Simulation summary

At the PBEsol level, cubic iridium (space group Fm-3m) (tensile loading in the [221] direction, uniaxial stress state) shows a true tensile stress (at 1% tensile strain) of 6.29 GPa, a true tensile stress (at 2.5% tensile strain) of 14.6 GPa and a true tensile stress (at 5% tensile strain) of 25.8 GPa.
According to PBEsol, cubic copper (space group Fm-3m) (uniaxial strain ⊥ (111), zero transverse strain) (remark: past the first instability in r2SCAN) has a true tensile stress (at 18% tensile strain) of 25.2 GPa, a true tensile stress (at 21% tensile strain) of 25.8 GPa, a true tensile stress (at 24% tensile strain) of 25.9 GPa, a true tensile stress (at 27% tensile strain) of 25.5 GPa and a true tensile stress (at 30% tensile strain) of 24.7 GPa.
According to r2SCAN, cubic carbon (space group Fd-3m) (tensile loading in the [100] direction, uniaxial stress state) has a true tensile stress (at 15% tensile strain) of 137.2 GPa, a true tensile stress (at 17.5% tensile strain) of 153.7 GPa, a true tensile stress (at 20% tensile strain) of 167.8 GPa, a true tensile stress (at 22.5% tensile strain) of 180.2 GPa, a true tensile stress (at 25% tensile strain) of 190.6 GPa and a true tensile stress (at 27.5% tensile strain) of 199.1 GPa.
At the RPBE level, cubic nickel monoaluminide (space group Pm-3m) (tensile loading in the [111] direction, uniaxial stress state) (remark: past the first instability in r2SCAN) shows a true tensile stress (at 15% tensile strain) of 19.0 GPa, a true tensile stress (at 17.5% tensile strain) of 19.5 GPa, a true tensile stress (at 20% tensile strain) of 19.9 GPa, a true tensile stress (at 22.5% tensile strain) of 20.0 GPa, a true tensile stress (at 25% tensile strain) of 20.1 GPa and a true tensile stress (at 27.5% tensile strain) of 19.9 GPa.
At the r2SCAN level, ordered Sc-for-Al substitution (1 per 6 Al sites) in aluminum nitride (space group P6_3mc) (WZ structure, P31m Al5ScN6 cell, charge state q = 0, tension ∥ [0001], other σij = 0) shows a true tensile stress (at 15% tensile strain) of 36.5 GPa, a true tensile stress (at 16% tensile strain) of 36.7 GPa and a true tensile stress (at 17.5% tensile strain) of 36.0 GPa.
At the PBEsol level, TiN (space group Fm-3m) (in uniaxial strain normal to (110), lateral lattice held) (remark: past the first instability in r2SCAN) shows a true tensile stress (at 27% tensile strain) of 60.0 GPa, a true tensile stress (at 30% tensile strain) of 60.2 GPa, a true tensile stress (at 33% tensile strain) of 60.1 GPa, a true tensile stress (at 36% tensile strain) of 59.6 GPa and a true tensile stress (at 39% tensile strain) of 59.0 GPa.
At the PBEsol level, BN (space group F-43m) (in tension along [100], other stresses relaxed) (remark: past the first instability in r2SCAN) shows a true tensile stress (at 27.5% tensile strain) of 160.4 GPa, a true tensile stress (at 30% tensile strain) of 168.1 GPa, a true tensile stress (at 32.5% tensile strain) of 174.6 GPa, a true tensile stress (at 35% tensile strain) of 179.8 GPa, a true tensile stress (at 37.5% tensile strain) of 183.6 GPa and a true tensile stress (at 40% tensile strain) of 186.3 GPa.
At the RPBE level, W (space group Im-3m) (in tension along [221], other stresses relaxed) shows a true tensile stress (at 15% tensile strain) of 31.7 GPa, a true tensile stress (at 17.5% tensile strain) of 34.6 GPa, a true tensile stress (at 20% tensile strain) of 36.7 GPa, a true tensile stress (at 22.5% tensile strain) of 38.3 GPa, a true tensile stress (at 25% tensile strain) of 39.3 GPa and a true tensile stress (at 26.4% tensile strain) of 39.4 GPa.
At the PBEsol level, Ga2O3 (space group C2/m) (β-gallia-type structure, axes b < c < a, β = 104°, in uniaxial strain normal to (001), lateral lattice held) (remark: past the first instability in r2SCAN) shows a true tensile stress (at 11.1% tensile strain) of 28.2 GPa, a true tensile stress (at 11.7% tensile strain) of 28.5 GPa, a true tensile stress (at 12% tensile strain) of 28.7 GPa, a true tensile stress (at 12.4% tensile strain) of 27.8 GPa, a true tensile stress (at 12.8% tensile strain) of 15.8 GPa and a true tensile stress (at 13.5% tensile strain) of 11.9 GPa.
At the PBEsol level, WSi2 (space group I4/mmm) (C11b structure, in tension along [001], other stresses relaxed) shows a true tensile stress (at 1% tensile strain) of 5.04 GPa, a true tensile stress (at 2.5% tensile strain) of 11.7 GPa, a true tensile stress (at 5% tensile strain) of 20.7 GPa and a true tensile stress (at 7.5% tensile strain) of 27.4 GPa.
According to PBEsol, hexagonal ruthenium (space group P6_3/mmc) (uniaxial tension along [2-1-10] superimposed on a constant hydrostatic tensile stress of 2 GPa, other stress components relaxed, stress and strain relative to the hydrostatic state) has a true tensile stress (at 13.8% tensile strain) of 30.9 GPa and a true tensile stress (at 15% tensile strain) of 29.3 GPa.
According to PBEsol, RuAl (space group Pm-3m) (in uniaxial strain normal to (111), lateral lattice held) has a true tensile stress (at 1.2% tensile strain) of 4.53 GPa, a true tensile stress (at 3% tensile strain) of 10.4 GPa, a true tensile stress (at 6% tensile strain) of 18.2 GPa, a true tensile stress (at 9% tensile strain) of 23.8 GPa, a true tensile stress (at 12% tensile strain) of 27.8 GPa and a true tensile stress (at 15% tensile strain) of 30.4 GPa.
At the r2SCAN level, ordered Sc-for-In substitution (1 per 8 In sites) in indium phosphide (space group F-43m) (neutral In7ScP8 supercell, space group F-43m, uniaxial tension along [111], all other stress components relaxed) shows a true tensile stress (at 15% tensile strain) of 12.0 GPa, a true tensile stress (at 16.8% tensile strain) of 12.2 GPa, a true tensile stress (at 17.5% tensile strain) of 12.1 GPa, a true tensile stress (at 18.8% tensile strain) of 11.9 GPa and a true tensile stress (at 20% tensile strain) of 10.6 GPa.
At the RPBE level, cubic tantalum (space group Im-3m) (uniaxial tension along [111] superimposed on a constant hydrostatic tensile stress of 2 GPa, other stress components relaxed, stress and strain relative to the hydrostatic state) shows a true tensile stress (at 10% tensile strain) of 11.4 GPa, a true tensile stress (at 12.5% tensile strain) of 12.8 GPa, a true tensile stress (at 15% tensile strain) of 15.0 GPa and a true tensile stress (at 17.5% tensile strain) of 17.1 GPa.
At the RPBE level, hexagonal tantalum nitride (space group P-6m2) (WC-type, uniaxial tension along [0001], other stress components relaxed) (remark: past the first instability in r2SCAN) shows a true tensile stress (at 32.5% tensile strain) of 104.7 GPa, a true tensile stress (at 35% tensile strain) of 103.3 GPa and a true tensile stress (at 37.5% tensile strain) of 100.5 GPa.
At the PBEsol level, cubic gallium arsenide (space group F-43m) (tensile loading in the [221] direction, uniaxial stress state) shows a true tensile stress (at 15% tensile strain) of 12.0 GPa, a true tensile stress (at 17.5% tensile strain) of 12.6 GPa, a true tensile stress (at 20% tensile strain) of 12.7 GPa, a true tensile stress (at 20.6% tensile strain) of 12.6 GPa, a true tensile stress (at 21.2% tensile strain) of 12.6 GPa and a true tensile stress (at 22.5% tensile strain) of 12.2 GPa.
At the PBEsol level, orthorhombic nickel monosilicide (space group Pnma) (MnP structure with b < a < c, under uniaxial tensile stress in the [011] direction) (remark: not well converged with the k-mesh, so an early peak may not be real) shows a true tensile stress (at 8.8% tensile strain) of 9.88 GPa, a true tensile stress (at 9.4% tensile strain) of 9.79 GPa and a true tensile stress (at 10% tensile strain) of 9.53 GPa.
According to r2SCAN, Ge (space group Fd-3m) (under a constant hydrostatic pressure of 8 GPa, in tension along [111], other stresses relaxed, stress and strain counted from the hydrostatic state) has a true tensile stress (at 15% tensile strain) of 20.2 GPa, a true tensile stress (at 17.5% tensile strain) of 21.1 GPa, a true tensile stress (at 20% tensile strain) of 21.5 GPa, a true tensile stress (at 22.5% tensile strain) of 21.3 GPa and a true tensile stress (at 25% tensile strain) of 20.8 GPa.
At the r2SCAN level, ordered Sn-for-Si substitution (1 per 8 Si sites) in silicon (space group Fd-3m) (neutral Si7Sn supercell, space group P-43m, uniaxial tension along [111], all other stress components relaxed) shows a true tensile stress (at 15% tensile strain) of 17.7 GPa, a true tensile stress (at 17.5% tensile strain) of 18.2 GPa, a true tensile stress (at 20% tensile strain) of 17.9 GPa and a true tensile stress (at 22.5% tensile strain) of 17.1 GPa.
According to RPBE, hexagonal cobalt (space group P6_3/mmc) (uniaxial tension along [2-1-10] superimposed on a constant hydrostatic tensile stress of 2 GPa, other stress components relaxed, stress and strain relative to the hydrostatic state) has a true tensile stress (at 1% tensile strain) of 2.18 GPa, a true tensile stress (at 2.5% tensile strain) of 4.87 GPa, a true tensile stress (at 5% tensile strain) of 7.82 GPa, a true tensile stress (at 6.2% tensile strain) of 8.46 GPa, a true tensile stress (at 6.8% tensile strain) of 8.47 GPa and a true tensile stress (at 7.5% tensile strain) of 8.42 GPa.
According to RPBE, hexagonal gallium nitride (space group P6_3mc) (B4 structure, tensile axis ∥ [2-1-13], uniaxial stress state) has a true tensile stress (at 15% tensile strain) of 27.8 GPa, a true tensile stress (at 17.5% tensile strain) of 29.5 GPa, a true tensile stress (at 18.2% tensile strain) of 29.4 GPa, a true tensile stress (at 18.8% tensile strain) of 29.3 GPa, a true tensile stress (at 19.4% tensile strain) of 28.7 GPa and a true tensile stress (at 20% tensile strain) of 26.4 GPa.
According to PBEsol, trigonal silica (space group P3_121) (α-quartz type, uniaxial deformation normal to (10-10), no lateral cell relaxation) has a true tensile stress (at 1.2% tensile strain) of 0.81 GPa, a true tensile stress (at 3% tensile strain) of 2.06 GPa, a true tensile stress (at 6% tensile strain) of 4.90 GPa, a true tensile stress (at 7.5% tensile strain) of 7.15 GPa, a true tensile stress (at 9% tensile strain) of 9.55 GPa and a true tensile stress (at 12% tensile strain) of 15.0 GPa.
According to RPBE, SiC (space group P63mc) (4H polytype, in uniaxial strain normal to (11-20), lateral lattice held) has a true tensile stress (at 1.2% tensile strain) of 5.52 GPa, a true tensile stress (at 3% tensile strain) of 13.1 GPa, a true tensile stress (at 6% tensile strain) of 24.0 GPa, a true tensile stress (at 9% tensile strain) of 32.9 GPa, a true tensile stress (at 12% tensile strain) of 39.8 GPa and a true tensile stress (at 15% tensile strain) of 45.1 GPa.
At the PBEsol level, La2O3 (space group P-3m1) (A-type structure, in tension along [0001], other stresses relaxed) shows a true tensile stress (at 15% tensile strain) of 11.6 GPa, a true tensile stress (at 16.2% tensile strain) of 11.6 GPa and a true tensile stress (at 17.5% tensile strain) of 11.1 GPa.